SrPtBi<sub>2</sub> in Cmcm by r2SCAN+rVV10 -> closest Pt–Bi contact distance 2.69 angstrom, closest Sr–Bi contact distance 3.52 angstrom
Ti<sub>3</sub>Au<sub>2</sub>Al in P4/mmm by r²SCAN -> interband contribution to ε<sub>2</sub> at 0.5 eV 54, interband contribution to ε<sub>2</sub> at 0.75 eV 44, interband contribution to ε<sub>2</sub> at 1 eV 26, interband contribution to ε<sub>2</sub> at 1.25 eV 24, interband contribution to ε<sub>2</sub> at 1.5 eV 21, interband contribution to ε<sub>2</sub> at 2 eV 17
SrAg4F12 in Im-3m by r²SCAN -> interband contribution to ε<sub>2</sub> at 0.5 eV 11, interband contribution to ε<sub>2</sub> at 0.75 eV 11, interband contribution to ε<sub>2</sub> at 1 eV 9.5, interband contribution to ε<sub>2</sub> at 1.25 eV 7.8, interband contribution to ε<sub>2</sub> at 1.5 eV 5.7, interband contribution to ε<sub>2</sub> at 2 eV 0.91
GeHF<sub>5</sub> in Cc by r2SCAN+rVV10 -> closest H–F contact distance 0.97 angstrom, closest Ge–F contact distance 1.69 angstrom